Ge4 Hf1 Ta2 V4 Zr1 (I4mm, No. 107); MACE-MPA-0 (machine-learned potential); cell volume per atom: 16.0 Å³ per atom